Computed values

Calculations on the CaMgSb(100) surface [#139] (d$_{slab}$ = 6.6 Å) with r2SCAN yield a theoretical band-gap energy of 0.00 eV.

With r2SCAN+D3(BJ), we obtain for Ga$_6$Te$_4$SeS [#8] a theoretical band-gap energy of 1.31 eV.

Calculations on the Ca$_5$PdAg$_4$(101) surface [#123] (d$_{slab}$ = 10.6 Å) with HSE06 yield a theoretical band-gap energy of 0.00 eV.

Calculations on the lithium hexafluorozirconate(11-20) surface [#162] (d$_{slab}$ = 10.0 Å) with HISS yield a theoretical band-gap energy of 9.19 eV.

With vdW-DF, we obtain for Fe$_5$Co$_3$PdNi [#99] a theoretical band-gap energy of 0.00 eV.

Calculations on Nb$_3$V$_3$CoRh [#146] with r2SCAN yield a theoretical band-gap energy of 0.00 eV.

Calculations on the RbGdO$_2$(11-20) surface [#166] (d$_{slab}$ = 3.5 Å) with HISS yield a theoretical band-gap energy of 3.72 eV.

With r2SCAN, we obtain for the MgNi$_4$As$_2$(001) surface [#136] (d$_{slab}$ = 7.3 Å) a theoretical band-gap energy of 0.00 eV.

With optB88-vdW, we obtain for PdAg [#187] a theoretical band-gap energy of 0.00 eV.

With HISS, we obtain for a (001) film of MgAs$_2$ (thickness ≈ 8 Å) a theoretical band-gap energy of 1.76 eV.

Calculations on the Cd$_4$FeOSe$_4$(100) surface [#82] (d$_{slab}$ = 4.5 Å) with HSE06 yield a theoretical band-gap energy of 0.40 eV.

With optB88-vdW, we obtain for Hg$_2$Mo$_2$NiIr$_3$ [#107] a theoretical band-gap energy of 0.00 eV.

Calculations on the CaAgSb(010) surface [#62] (d$_{slab}$ = 4.6 Å) with r2SCAN yield a theoretical band-gap energy of 0.73 eV.

With HSE06, we obtain for the LaCuO$_3$(010) surface [#57] (d$_{slab}$ = 12.6 Å) a theoretical band-gap energy of 2.02 eV.

Calculations on the Rh$_5$CoAl$_4$(110) surface [#123] (d$_{slab}$ = 6.3 Å) with HSE06 yield a theoretical band-gap energy of 0.00 eV.

Calculations on the (110) surface of Ti3Mo2Pt [P4/mmm] (8.9 Å film) with HSE06 yield a theoretical band-gap energy of 0.00 eV.